Simulation summary

At the r²SCAN level, Sc₈Ni₂Ir (C2/m) shows a V_zz at the Ir nucleus of 14.0 ×10²¹ V/m² and an asymmetry parameter η of the Ir EFG tensor of 0.61.
According to r²SCAN, Y₃IrPdAgIn₃ (P-6) has a V_zz at the Ir nucleus of 39.5 ×10²¹ V/m², an asymmetry parameter η of the Ir EFG tensor of 0.00, a modulus of the iridium nuclear quadrupole coupling e²Qq/h of 779 MHz and a maximum iridium nuclear quadrupole resonance (NQR) frequency of 389 MHz.